Calculated properties

[r²SCAN+rVV10] TaSe5 in Cmcm, (010) face: E_vac − EF = 4.38 eV
[r²SCAN+rVV10] LuScTe2 in P-3m1, (10-12) surface: E_vac − EF = 3.05 eV
[r²SCAN+rVV10] Pb4Bi3 in I-43d, (110) face: E_vac − EF = 4.11 eV
[DFT-r2SCAN] ErNiZnSi2 in P4/nmm, (110) surface, no spin: E_vac − EF = 4.17 eV
[DFT-r2SCAN] Li3Cd in Pm-3m, (221) surface: E_vac − EF = 3.02 eV
[DFT-r2SCAN] ZrTaB4 in Immm, (102) face: E_vac − EF = 3.94 eV
[DFT-r2SCAN] Sr2La in P4/nmm, (110) face: E_vac − EF = 2.66 eV
[DFT-r2SCAN] Pd3S2 in R32, (10-11) face: E_vac − EF = 4.90 eV
[r²SCAN+rVV10] ZnGaAl2 in P4/mmm, (211) face: E_vac − EF = 4.29 eV
[DFT-r2SCAN] Nb2Ni in I4/mcm, (321) face, without spin polarization: E_vac − EF = 4.12 eV
[DFT-r2SCAN] GdFeNi4 in Cmmm, (221) face: E_vac − EF = 3.88 eV
[DFT-r2SCAN] NaB12 in Fm-3m, (311) face: E_vac − EF = 4.28 eV
[DFT-r2SCAN] Mn2FeC in P21/c, (011) face: E_vac − EF = 4.16 eV
[DFT-r2SCAN] ScTi2B4C in R-3m, (0001) surface: E_vac − EF = 3.28 eV
[DFT-r2SCAN] PdAlO2 in R-3m, (01-12) face: E_vac − EF = 4.99 eV
[DFT-r2SCAN] RaAg in Cmcm, (150) face: E_vac − EF = 2.32 eV
[DFT-r2SCAN] Pt5Ga3 in Cmmm, (221) face: E_vac − EF = 5.08 eV
[DFT-r2SCAN] LuPt2Ga2 in P-3m1, (01-11) face: E_vac − EF = 3.85 eV
[DFT-r2SCAN] W2MoB6 in Cmcm, (110) surface: E_vac − EF = 4.26 eV
[DFT-PBEsol] Fe4CoAlSi4 in R3m, (11-20) face: E_vac − EF = 4.99 eV
[DFT-r2SCAN] VW in Pm-3m, (310) face: E_vac − EF = 3.94 eV
[DFT-r2SCAN] Ca2LaNdO4 in Imma, (110) face: E_vac − EF = 2.69 eV
[DFT-r2SCAN] ScGa2Al in P4/mmm, (221) face: E_vac − EF = 4.04 eV
[DFT-r2SCAN] AgPdAl2O4 in R-3m, (10-14) surface: E_vac − EF = 4.72 eV